At the BLYP+U level, cerium hafnium oxide (Ce<sub>2</sub>HfO<sub>6</sub>) (P-3m1, trigonal) shows a hole mass (harmonic mean over directions) of 2.106 m_e.

According to PBE, Li<sub>2</sub>AlBZrO<sub>6</sub> (R3m, rhombohedral) has a hole mass (harmonic mean over directions) of 1.778 m_e.

At the PBEsol level, GdScTe2 (R-3m) shows a net magnetic moment of 1.69 μB/atom.

At the PBE level, magnesium cadmium zinc oxide (Mg<sub>2</sub>CdZnO<sub>4</sub>) (P4/mmm, tetragonal) shows a lattice constant a of 4.455 Å, a lattice constant c of 4.455 Å, a density of 5.453 g/cm³, a mean distance to the nearest neighbour of 2.228 Å, a shortest distance from Zn to its first shell of neighbours of 2.228 Å and a longest distance from Zn to its first shell of neighbours of 2.228 Å.

At the GFN1-xTB (tight binding) level, WMoS<sub>2</sub>Se<sub>2</sub> (Cm, monoclinic) (under biaxial strain of +1.5% in the (100) plane, other dimensions fixed) (remark: doubtful: it relaxed to a cell whose proportions differ from the given one's by over 8%) shows a hole mass (harmonic mean over directions) of 0.874 m_e, an energy relative to the unstrained cell of 4.985 meV/atom and a mean in-plane stress, positive in tension of 2.845 GPa.

According to PET-OMat-S (machine-learned potential), Pt3Cu3Si2 (Pmmm) has a volume of 13.5 Å³/atom.

According to PBEsol, ordered Ge<sub>0.5</sub>Si<sub>2.5</sub>N<sub>4</sub> (R-3m, rhombohedral) (ε<sub>biax</sub> = -0.75% in the (0001) plane) has a volume of 8.5 Å³/atom.

According to LDA, InGaAsSb (R3m, rhombohedral) (ε<sub>biax</sub> = -1% in the (0001) plane) has a volume of 27.4 Å³/atom.

According to EAM (force field), the Fe-Co-Pt-Ni compound Fe<sub>2</sub>CoPtNi<sub>8</sub> (Amm2, orthorhombic) (uniaxial strain ∥ [001]: -3.6%) has a volume of 11.0 Å³/atom.

At the LDA level, ScAl2B3N6 (Amm2) (on the lattice of GaAl2B3N6) (remark: doubtful) shows a hole mass (harmonic mean over directions) of 1.653 m_e.

According to PET-OMat-S (machine-learned potential), InGa4N5 (R3m) has an elastic constant C44 of 77.83 GPa.

At the PET-OMat-S (machine-learned potential) level, a freestanding sheet of ordered GeS<sub>0.5</sub>Se<sub>0.5</sub> (biaxial strain ε<sub>∥</sub> = +1%) (remark: doubtful: it relaxed to a cell whose proportions differ from the given one's by over 8%; without LO-TO splitting) shows a highest zone-center phonon frequency of 303 cm-1.